Formula  Symmetry  Case  Functional  Result
CdBe₄S₃Te₂  Imm2, No. 44  shear strain of +1.12% between the [001] and [100] directions  HLE16  calculated smallest valence-to-conduction band gap at the same k-point 2.268 eV
elemental sulfur  C2/c, No. 15  shear strain of +4.5% between the [010] and [001] directions  DD-RSH-CAM  calculated smallest valence-to-conduction band gap at the same k-point 3.526 eV
Na₂MgSiS₄  I-42m, No. 121  -  DSH  calculated smallest valence-to-conduction band gap at the same k-point 5.255 eV
Ag₂HfSeO₆  R3, No. 146  in the Ag₂HfTeO₆ lattice  r²SCANh  calculated smallest valence-to-conduction band gap at the same k-point 1.733 eV; median optical transition energy 8.658 eV
Ba₂Lu₂Se₅ (barium lutetium selenide)  Ima2, No. 46  -  HSE06  calculated smallest valence-to-conduction band gap at the same k-point 2.579 eV
K2NiF4-type dicalcium germanate  -  +0.5% [110] uniaxial strain  HSE06  calculated smallest valence-to-conduction band gap at the same k-point 5.607 eV; ΔE vs. the undeformed cell 0.161 meV/atom; uniaxial stress σ (positive in tension) 1.107 GPa
C₈H₆S₂  P2₁/c, No. 14  shear strain of +1.2% between the [001] and [010] directions  GLLB-SC  calculated smallest valence-to-conduction band gap at the same k-point 3.851 eV
ordered Sn₀.₆₂₅Ge₀.₃₇₅O  P4mm, No. 99  (001) in-plane biaxial strain of +2.4%  rev-vdW-DF2  calculated smallest valence-to-conduction band gap at the same k-point 1.322 eV
B₃AlNP₃  Amm2, No. 38  -  HSE06  calculated smallest valence-to-conduction band gap at the same k-point 1.147 eV
ordered PbS₀.₂₅Te₀.₇₅  R3m, No. 160  -  HSE06  calculated smallest valence-to-conduction band gap at the same k-point 0.863 eV
Au2InAlSSe3  P1  -  HSE06  calculated smallest valence-to-conduction band gap at the same k-point 2.735 eV; median optical transition energy 5.982 eV
Ta2Se5  Pmmn  -  HSE06+D3  calculated smallest valence-to-conduction band gap at the same k-point 1.555 eV; hole effective mass mh* harmonically averaged over directions 0.787 m₀